DFT results

the gas-phase dissociative ionization e⁻ + GeMeF2 → GeF2⁺ + CH3 + 2 e⁻ was studied in ωB97M-V//ωB97X-D3(BJ) (remark: not checked against measurements), where its thermochemical threshold energy at 0 K equals 12.48 eV.
Ti on Si's site next to interstitial H in β-Si3N4 [P63/m] (charge 0, spin 1/2, about Cs symmetry, nucleus: Si with 4 N at 1.67 to 1.74 Å, 3.2 Å from the atom with the most spin) was studied in r2SCAN on HSE06 geometries (remark: the isotropic part lacks core polarization), where its isotropic ²⁹Si hyperfine coupling a equals -35.9 MHz and its axial ²⁹Si hyperfine coupling b (A∥ = a + 2b) equals -1.97 MHz.
Within DFT-r2SCAN, grain-boundary H in fcc Cu (Σ17 symmetric tilt, (410) plane, [001] axis) (one solute per 0.79 nm² of boundary area) (remark: this method missed its lab check) is found to have a segregation energy from an interstitial site in bulk Cu (negative if bound) (most stable site) of -0.27 eV.
Within scalar-relativistic Hartree-Fock, an isolated neutral H–Nb atom pair (zero of energy at infinitely separated atoms, lowest electronic state obtained) (remark: not checked against measurements) is found to have an interaction energy (0.6 Å apart) of 65.26 eV, an interaction energy (0.7 Å apart) of 38.80 eV, an interaction energy (0.8 Å apart) of 23.68 eV, an interaction energy (0.9 Å apart) of 14.62 eV, an interaction energy (1 Å apart) of 8.908 eV and an interaction energy (1.1 Å apart) of 5.150 eV.
Within r2SCAN+rVV10, the reaction O-H* + SiHCl3 → O-SiHCl2* + HCl (first ligand exchange) on amorphous InGaZnO4 with 6.9 OH per nm² (1.16 nm² cell) (remark: one patch of a glass that a learned potential made) is found to have a H-Cl distance at the transition state (a bond that the reaction forms) of 1.94 Å, a Si-O distance at the transition state (a bond that the reaction forms) of 1.69 Å, a O-H distance at the transition state (a bond that the reaction breaks) of 1.02 Å and a Si-Cl distance at the transition state (a bond that the reaction breaks) of 2.68 Å.
Within LAK on r2SCAN geometries, an O atom (bonded to 1 Ga and 2 Zn at 1.78 to 1.91 Å) in amorphous Ga-Zn oxide (Ga:Zn = 1:1) (defect-free, quenched sample 1) (remark: such values missed their lab check; a learned potential made the glass; the sign means little, as η is near 1) is found to have a quadrupole coupling C_Q of ¹⁷O of -4.59 MHz.
CH2CNC on the (10-15) surface of ruthenium was studied in optB88-vdW//rev-vdW-DF2 (remark: the same calculation in rev-vdW-DF2 missed its lab check), where its formation energy (against CH4(g), NH3(g) and H2(g)) equals 3.31 eV.
Within DFT-HSE06, the vacancy–titanium complex (V$_{\mathrm{O}}$–Ti$_{\mathrm{Hf}}$) in baddeleyite-type HfO$_{2}$ (charge -2, spin 1, on the O site with 4 Hf at a mean 2.20 Å, about C1 symmetry, nucleus: Hf with 6 O at 2.03 to 2.26 Å, 3.41 Å from the atom with the most spin) (remark: hardly checked against measurements for such a metal; the isotropic part lacks core polarization) is found to have a principal ¹⁷⁷Hf hyperfine value (smallest in size) of -4.55 MHz, a principal ¹⁷⁷Hf hyperfine value (middle in size) of -4.90 MHz and a principal ¹⁷⁷Hf hyperfine value (largest in size) of -5.35 MHz.
An O atom (bonded to 3 In and 1 Ga; 3.56 Å from the defect) at interstitial H (charge -1; as a hydroxyl; nearest metals In at 2.7 Å, In at 2.7 Å, In at 3.0 Å, In at 3.3 Å and In at 3.5 Å) in In-Ga-Zn oxide (amorphous, 3:1:1 metal atomic ratio) was studied in HSE06 on r2SCAN geometries (remark: such values missed their lab check; a learned potential made the glass; it may ionize in a larger cell; metals trap two of the electrons, and in HSE06 such forms are almost never as stable as charge +1), where its quadrupole coupling C_Q of ¹⁷O equals -2.57 MHz.
the gas-phase reaction Ge(nBu)Cl3 → GeHCl3 + C4H8 (C4H8: 1-butene) was studied in transition-state theory on r2SCAN-D4//PBE0-D3(BJ) (remark: not checked against measurements), where its log10 of the high-pressure rate constant in s⁻¹ (200 °C) equals -21.0, its log10 of the high-pressure rate constant in s⁻¹ (300 °C) equals -15.0 and its log10 of the high-pressure rate constant in s⁻¹ (400 °C) equals -10.8.
an isolated pair of neutral Be atoms (lowest electronic state found, spin-unrestricted) was studied in scalar-relativistic r2SCAN, where its expectation value of S² (0.25 Å apart) equals 2.01, its expectation value of S² (0.3 Å apart) equals 2.02, its expectation value of S² (0.35 Å apart) equals 2.02, its expectation value of S² (0.4 Å apart) equals 2.02, its expectation value of S² (0.45 Å apart) equals 2.02 and its expectation value of S² (0.5 Å apart) equals 2.03.
the 180° (010) wall between ferroelectric domains of Pca21 orthorhombic Hf$_{0.944}$Ce$_{0.056}$O$_{2}$ (continuous tetragonal order, polar layers lined up across the wall, single disorder realization, 216 sites) was studied in HSE06 on r2SCAN+rVV10 geometries (remark: not checked against measurements), where its wall energy equals 338 mJ/m² and its mean barrier for the wall to move one step, held flat (with oxygen staying in its cation tetrahedron) equals 66 mJ/m².
Within r2SCAN on r2SCAN+rVV10 geometries, intact adsorbed Si(OEt)4 on bare α-Al2O3(0001) (coverage 0.73 per nm²) is found to have a shift of the vacuum level by the adsorbate (relative to the adsorbate-free surface) of -1.10 eV.
Within B2GP-PLYP-D3(BJ)//ωB97X-D3(BJ), the gas-phase dissociative electron attachment e⁻ + MoCl4(NEtMe) → MoCl4⁻ + NEtMe (remark: not checked against measurements) is found to have a thermochemical threshold energy at 0 K of -0.55 eV.
Rh(C2H4)2Cp adsorbed on Rh(111) precovered with 5.1 H per nm² (surface cell area 1.57 nm²) was studied in optB88-vdW//rev-vdW-DF2 (remark: the same calculation in rev-vdW-DF2 missed its lab check on clean surfaces), where its formation energy (against Rh(C2H4)2Cp(g)) equals -1.32 eV and its change in adsorption energy from the clean surface (positive if weaker) equals 0.06 eV.
Within PBEsol + Landauer transport, interstitial C at the asymmetric 35.4° grain boundary (1 -4 1)/(-11 -4 5) (Σ27) in bcc W (site ranked 1 of 77 from the most stable by a learned potential, 0.78 solute atoms per nm²) (remark: the same calculation in r2SCAN missed its lab check on pure metals' clean boundaries; the solute changed the boundary's structure) is found to have a specific resistance added to the clean boundary's of 0.068 fΩ m², a specific resistance of 1.43 fΩ m², a mean electron reflection probability (incident from the (1 -4 1) grain) of 57.8 %, a mean electron reflection probability (incident from the (-11 -4 5) grain) of 56.9 % and a Landauer conductance per area of 0.4004 ×10¹⁵ S/m².
the (001) surface of anatase (I41/amd) TiO2 (with water at a chemical potential of -1.0 eV from a free molecule's energy at 0 K, lowest termination found) was studied in r2SCAN+rVV10 (remark: this method missed its lab check), where its surface energy equals 1.08 J/m².
octafluorocyclobutane adsorbed on a free monolayer of WSe2 (0.66 intact molecules per nm²) was studied in ωB97M-V//r2SCAN+rVV10 (remark: not checked against measurements), where its adsorption energy (negative if bound) equals -0.38 eV.
One Ne atom in organosilicate glass (SiCOH) with one methyl group to three Si (modelled as Si30C10O55H30) (at one cell's lowest site, centred 2.94 Å from the nearest atom of the undisturbed glass, closest contact Ne to H 2.95 Å) was studied in rev-vdW-DF2 on r2SCAN+rVV10 geometries (remark: not checked against measurements; the glass is a bond-switching model), where its solution energy (from the free gas, negative if bound) equals -0.09 eV.
Within r2SCAN+rVV10, In,Ta-codoped polar orthorhombic ZrO$_{2}$ (Pca2₁) with 3.12% In and 3.12% Ta on the cation sites (zero stress, one Zr$_{30}$InTaO$_{64}$ special quasirandom structure (SQS)) is found to have a mean static permittivity (at fixed strain) of 25.0, a static permittivity along the long axis a (at fixed strain) of 21.5, a static permittivity along b (at fixed strain) of 27.0 and a static permittivity along the polar axis c (at fixed strain) of 26.7.
Within DFT (LDA), w-GaN:B with B at 8.33% of cation sites ((0001) film, -3% biaxial strain, one Ga$_{44}$B$_{4}$N$_{48}$ SQS, single-domain) (remark: the same calculation in r2SCAN+rVV10 missed its lab check; functionals disagree widely) is found to have a piezoelectric constant d33,f of a clamped film (along its normal) of 0.59 pm/V.
the 180° domain wall on (31-40) in wurtzite AlP (an IDB* with a kink every 3½ cells, whose step moves those kinks, at +3% biaxial strain across the polar axis) was studied in DFT-r2SCAN (remark: not checked against measurements), where its wall energy equals 180.4 mJ/m², its barrier for the whole wall to move one step equals 105.4 mJ/m² and its change in polarization across the wall equals 172.9 μC/cm².
interstitial H in a non-crystalline In-Ga-Zn mixed oxide (In:Ga:Zn = 10:1:1 by moles of metal) (structure 6, 177 atoms per cell) was studied in HISS + transition-state theory with r2SCAN prefactors (remark: a learned potential made the glass; the activation energy is too high, to judge by measurements), where its activation energy of the defect's diffusivity (charge +1, 100 to 400 °C) equals 1.66 eV and its log10 of the diffusivity's Arrhenius prefactor in cm²/s (charge +1, 100 to 400 °C) equals 1.0.
CH$_{3}$ adsorbed on CH$_{3}$-covered Mo(110) (initial coverage 7.1 per nm²) (surface cell area 1.12 nm²) was studied in r2SCAN+rVV10//rev-vdW-DF2 (remark: the same calculation in rev-vdW-DF2 missed its lab check on clean surfaces), where its adsorption energy (negative if bound) equals -1.80 eV and its change in adsorption energy from the clean surface (positive if weaker) equals 0.85 eV.